{"formula": "InAuMgS2", "sg": "P21/m", "xc": "r²SCAN+rVV10", "ρ [g/cm^3]": 6.69, "E_compound − E_competing phases [meV per atom]": 193, "cohesion energy [eV/atom]": 3.68, "N(E_F) [per eV per atom]": 0.11}
{"formula": "HfAg2CaO4", "sg": "C2/c", "xc": "r2SCAN", "ρ [g/cm^3]": 6.76, "E_compound − E_competing phases [meV per atom]": 15, "cohesion energy [eV/atom]": 5.52}
{"formula": "CaIrGe2", "sg": "Cmcm", "xc": "BEEF-vdW", "ρ [g/cm^3]": 7.95, "E_compound − E_competing phases [meV per atom]": 36, "N(E_F) [per eV per atom]": 0.47}
{"formula": "Sc2S5", "sg": "Fmmm", "xc": "r²SCAN+rVV10", "ρ [g/cm^3]": 2.51, "E_compound − E_competing phases [meV per atom]": 222, "cohesion energy [eV/atom]": 4.76, "N(E_F) [per eV per atom]": 0.06}
{"formula": "PdFeF4", "sg": "Cmmm", "xc": "r²SCAN+U", "ρ [g/cm^3]": 5.03, "E_compound − E_competing phases [meV per atom]": 143}
{"formula": "Mn2NiCuBa2N3", "sg": "Immm", "xc": "r2SCAN", "ρ [g/cm^3]": 6.10, "E_compound − E_competing phases [meV per atom]": 236, "cohesion energy [eV/atom]": 4.11, "N(E_F) [per eV per atom]": 0.35}
{"formula": "WIrAg2O6", "sg": "P2/m", "xc": "r2SCAN", "ρ [g/cm^3]": 8.27, "E_compound − E_competing phases [meV per atom]": 62, "cohesion energy [eV/atom]": 5.00, "N(E_F) [per eV per atom]": 0.17}
{"formula": "Au2Sn2B2O8", "sg": "P21", "xc": "r²SCAN+rVV10", "ρ [g/cm^3]": 7.64, "E_compound − E_competing phases [meV per atom]": 149, "cohesion energy [eV/atom]": 5.20, "N(E_F) [per eV per atom]": 0.03}
{"formula": "CuPd3Ni2", "sg": "P4/mmm", "xc": "r2SCAN", "ρ [g/cm^3]": 10.61, "E_compound − E_competing phases [meV per atom]": 43, "cohesion energy [eV/atom]": 4.26, "N(E_F) [per eV per atom]": 1.15}
{"formula": "NbAuSbTe4", "sg": "Pnma", "xc": "r²SCAN+rVV10", "ρ [g/cm^3]": 7.72, "E_compound − E_competing phases [meV per atom]": 32, "cohesion energy [eV/atom]": 3.62, "N(E_F) [per eV per atom]": 0.18}
{"formula": "Y2Be2ZrO7", "sg": "C2/c", "xc": "r2SCAN", "ρ [g/cm^3]": 4.92, "E_compound − E_competing phases [meV per atom]": 185, "cohesion energy [eV/atom]": 6.83}
{"formula": "MnAgSbO4F2", "sg": "P21/c", "xc": "r²SCAN+U+rVV10", "ρ [g/cm^3]": 5.95, "E_compound − E_competing phases [meV per atom]": 15}
{"formula": "WPtSe4", "sg": "P312", "xc": "rev-vdW-DF2", "ρ [g/cm^3]": 8.66}
{"formula": "Sn5MgN4", "sg": "R-3m", "xc": "r²SCAN+rVV10", "ρ [g/cm^3]": 6.40, "E_compound − E_competing phases [meV per atom]": 144, "cohesion energy [eV/atom]": 3.92, "N(E_F) [per eV per atom]": 0.12}
{"formula": "NbZrSi2", "sg": "P21/m", "xc": "r2SCAN", "ρ [g/cm^3]": 6.06, "E_compound − E_competing phases [meV per atom]": 95, "cohesion energy [eV/atom]": 6.13, "N(E_F) [per eV per atom]": 0.44}
{"formula": "Sn4Pd5CoHf4", "sg": "P-42m", "xc": "r2SCAN", "ρ [g/cm^3]": 11.15, "E_compound − E_competing phases [meV per atom]": 89, "cohesion energy [eV/atom]": 5.18, "N(E_F) [per eV per atom]": 0.19}
{"formula": "MnMo2Y", "sg": "P4/nmm", "xc": "r2SCAN", "ρ [g/cm^3]": 7.50, "E_compound − E_competing phases [meV per atom]": 213, "cohesion energy [eV/atom]": 4.47, "N(E_F) [per eV per atom]": 0.99}
{"formula": "Te8O17F15", "sg": "P1", "xc": "HSE06", "ρ [g/cm^3]": 4.36, "E_compound − E_competing phases [meV per atom]": 19}
{"formula": "ScIn3Se6", "sg": "P-31m", "xc": "r²SCAN+rVV10", "ρ [g/cm^3]": 5.10, "E_compound − E_competing phases [meV per atom]": 27, "cohesion energy [eV/atom]": 3.81}
{"formula": "TiNiB6N6F6", "sg": "P-3", "xc": "r²SCAN+rVV10", "ρ [g/cm^3]": 3.04, "E_compound − E_competing phases [meV per atom]": 40, "cohesion energy [eV/atom]": 6.16}
{"formula": "NbCrYO7", "sg": "P-1", "xc": "r²SCAN+rVV10", "ρ [g/cm^3]": 3.96, "E_compound − E_competing phases [meV per atom]": 85, "cohesion energy [eV/atom]": 6.21}
{"formula": "Sr3BiO5", "sg": "P1", "xc": "r2SCAN", "ρ [g/cm^3]": 5.93, "E_compound − E_competing phases [meV per atom]": 22, "cohesion energy [eV/atom]": 4.86}
{"formula": "NiFe3", "sg": "P63/mmc", "xc": "PBEsol", "ρ [g/cm^3]": 9.15, "E_compound − E_competing phases [meV per atom]": 94, "N(E_F) [per eV per atom]": 1.30}
{"formula": "SrRbBr3", "sg": "Pnma", "xc": "r2SCAN", "ρ [g/cm^3]": 3.54, "E_compound − E_competing phases [meV per atom]": 9, "cohesion energy [eV/atom]": 3.57}
{"formula": "VO2", "sg": "Pmn21", "xc": "r²SCAN+U", "ρ [g/cm^3]": 4.65, "E_compound − E_competing phases [meV per atom]": 5, "expt.": "VO2 (P21/c): density = 4.65 g/cm³ (specific gravity)"}
{"formula": "Mg4Si", "sg": "P4/nmm", "xc": "r2SCAN", "ρ [g/cm^3]": 1.89, "E_compound − E_competing phases [meV per atom]": 79, "cohesion energy [eV/atom]": 2.35, "N(E_F) [per eV per atom]": 0.29}
{"formula": "Ga2Zn2MnP4", "sg": "P-421m", "xc": "r²SCAN+rVV10", "ρ [g/cm^3]": 4.43, "E_compound − E_competing phases [meV per atom]": 32, "cohesion energy [eV/atom]": 3.41}
{"formula": "ZnAuTi2Sb3", "sg": "Cm", "xc": "r²SCAN+rVV10", "ρ [g/cm^3]": 8.52, "E_compound − E_competing phases [meV per atom]": 51, "cohesion energy [eV/atom]": 3.76, "N(E_F) [per eV per atom]": 0.23}
{"formula": "SnLu6Sr6Rb8Te7O42", "sg": "R-3", "xc": "r2SCAN", "ρ [g/cm^3]": 6.78, "E_compound − E_competing phases [meV per atom]": -3, "cohesion energy [eV/atom]": 4.95}
{"formula": "NiGa2Sb3", "sg": "P4/mmm", "xc": "r²SCAN+rVV10", "ρ [g/cm^3]": 7.22, "E_compound − E_competing phases [meV per atom]": 326, "cohesion energy [eV/atom]": 3.13, "N(E_F) [per eV per atom]": 0.50}
{"formula": "GeV2Se5", "sg": "Pm", "xc": "r²SCAN+rVV10", "ρ [g/cm^3]": 5.28, "E_compound − E_competing phases [meV per atom]": 37, "cohesion energy [eV/atom]": 4.14, "N(E_F) [per eV per atom]": 0.24}
{"formula": "Fe8Nb3Zr", "sg": "P3m1", "xc": "PBEsol", "ρ [g/cm^3]": 8.91, "E_compound − E_competing phases [meV per atom]": 17, "N(E_F) [per eV per atom]": 1.23}